Computed values

| Compound | Symmetry | Theory | Bulk modulus [GPa] |
|---|---|---|---|
| SnPbS₃ | Cmcm | DFT (PBEsol) | 51 |